Simulation summary

With MS2, we obtain for tetragonal ScRh2PtB (scandium rhodium platinum boride) in P4/mmm, No. 123 (same cell size and shape as ScRh2NiB) a density of states within about 0.2 eV of the Fermi level of 0.081 states/eV per atom. Calculations on trigonal TaNb2VC4 (tantalum niobium vanadium carbide) in P3m1, No. 156 (same cell size and shape as TaNb2SiC4) with r2SCAN+rVV10 yield a density of states within about 0.2 eV of the Fermi level of 0.373 states/eV per atom. With HSEsol+SOC, we obtain for tetragonal intermetallic Nb2PtAu in P4/mmm, No. 123 (same cell size and shape as Nb2PtNi) (remark: doubtful) a density of states within about 0.2 eV of the Fermi level of 0.366 states/eV per atom and a mean Fermi velocity of 5.921 10⁵ m/s. With HSE12+SOC, we obtain for tetragonal La2RhAuC (lanthanum rhodium gold carbide) in P4/mmm, No. 123 a density of states within about 0.2 eV of the Fermi level of 0.328 states/eV per atom. Calculations on D019 Ti3In with HSE12s yield a density of states within about 0.2 eV of the Fermi level of 0.555 states/eV per atom. Calculations on NiZnGa in P42/mmc with LDA yield a density of states within about 0.2 eV of the Fermi level of 0.373 states/eV per atom. With WC, we obtain for TiFeNiAl in F-43m a density of states within about 0.2 eV of the Fermi level of 0.775 states/eV per atom, a mean Fermi velocity of 2.694 10⁵ m/s, a spin polarisation near the Fermi level of 3.64 % and a largest spin moment on one atom of 0.362 μB. Calculations on trigonal intermetallic Fe7Al2 in P-3m1, No. 164 ((0001)-plane biaxial strain: +3.6%) with r2SCAN+rVV10 yield a density of states within about 0.2 eV of the Fermi level of 0.498 states/eV per atom, a spin polarisation near the Fermi level of -38.80 % and a largest spin moment on one atom of 2.701 μB. With r2SCAN+rVV10, we obtain for monoclinic CrCuTe4 (chromium copper telluride) in P2/m, No. 10 ((100)-plane biaxial strain: +3%) a density of states within about 0.2 eV of the Fermi level of 0.299 states/eV per atom, a spin polarisation near the Fermi level of -6.14 %, a largest spin moment on one atom of 3.234 μB, an energy relative to the unstrained cell of 12.64 meV/atom and a mean in-plane stress, positive in tension of 2.503 GPa. With AM05, we obtain for tetragonal intermetallic Zr2Al in I4/mcm, No. 140 a density of states within about 0.2 eV of the Fermi level of 1.121 states/eV per atom. With LDA, we obtain for monoclinic Ga4N2PSb in Cm, No. 8 a density of states within about 0.2 eV of the Fermi level of 0.259 states/eV per atom. With PBEsol, we obtain for cubic intermetallic NbCo2Zn in Fm-3m, No. 225 ((001)-plane biaxial strain: -1.2%) a density of states within about 0.2 eV of the Fermi level of 0.731 states/eV per atom, a mean Fermi velocity of 2.157 10⁵ m/s, a spin polarisation near the Fermi level of 41.62 %, a largest spin moment on one atom of 0.480 μB, an energy relative to the unstrained cell of 1.933 meV/atom and a mean in-plane stress, positive in tension of -1.346 GPa. Calculations on tetragonal intermetallic Mo2Ag2Cu in I4mm, No. 107 (ε = +2.4% along [001], all other strain components zero) with LDA yield a density of states within about 0.2 eV of the Fermi level of 0.729 states/eV per atom. With N12, we obtain for cubic intermetallic WCu3 in Pm-3m, No. 221 a density of states within about 0.2 eV of the Fermi level of 1.667 states/eV per atom, a mean Fermi velocity of 2.023 10⁵ m/s and a largest spin moment on one atom of 0.000 μB. With HSE06, we obtain for hexagonal Sc2Se (scandium selenide) in P63mc, No. 186 (same cell size and shape as Sc2S) a density of states within about 0.2 eV of the Fermi level of 0.698 states/eV per atom. With r2SCAN+SOC, we obtain for Mg3Ir2PtIn3 in P-62m a density of states within about 0.2 eV of the Fermi level of 0.425 states/eV per atom. Calculations on hexagonal intermetallic BaNiGa in P63/mmc, No. 194 with PBEsol yield a density of states within about 0.2 eV of the Fermi level of 0.944 states/eV per atom, a Drude plasma energy (mean over directions) of 4.167 eV, a Drude plasma energy (in the basal plane) of 4.511 eV, a Drude plasma energy (along c) of 3.376 eV, a resistivity times mean free path, ρλ (mean over directions) of 13.71 10⁻¹⁶ Ω m² and a resistivity times mean free path, ρλ (in the basal plane) of 12.73 10⁻¹⁶ Ω m². Calculations on cubic intermetallic PdSn2 in Fm-3m, No. 225 (under uniaxial strain of +3% in the [001] direction) with LDA yield a density of states within about 0.2 eV of the Fermi level of 0.377 states/eV per atom, a mean Fermi velocity of 9.550 10⁵ m/s and a uniaxial stress, positive in tension of 1.997 GPa. Calculations on ZrTi3 in Cmcm with HSE06 yield a density of states within about 0.2 eV of the Fermi level of 0.620 states/eV per atom. With r2SCAN+rVV10, we obtain for tetragonal intermetallic V2Mn in I4/mmm, No. 139 ((110)-plane biaxial strain: -1%) a density of states within about 0.2 eV of the Fermi level of 0.460 states/eV per atom, a mean Fermi velocity of 5.248 10⁵ m/s, an energy relative to the unstrained cell of 2.880 meV/atom and a mean in-plane stress, positive in tension of -3.900 GPa. With r2SCAN+rVV10, we obtain for monoclinic intermetallic Ca2Mg3Pd2 in C2/m, No. 12 a density of states within about 0.2 eV of the Fermi level of 0.477 states/eV per atom. Calculations on hexagonal VSTe in P-6m2, No. 187 with LDA (VWN) yield a density of states within about 0.2 eV of the Fermi level of 1.029 states/eV per atom, a spin polarisation near the Fermi level of -10.23 % and a largest spin moment on one atom of 0.532 μB. With BLYP, we obtain for tetragonal intermetallic FeAgNi in I4mm, No. 107 a density of states within about 0.2 eV of the Fermi level of 0.961 states/eV per atom, a mean Fermi velocity of 3.076 10⁵ m/s, a spin polarisation near the Fermi level of -68.85 % and a largest spin moment on one atom of 2.669 μB. Calculations on cubic Hf3RuCN3 in Pm-3m, No. 221 (same cell size and shape as Hf3ZrCN3) with WC yield a density of states within about 0.2 eV of the Fermi level of 0.435 states/eV per atom and a largest spin moment on one atom of 0.000 μB.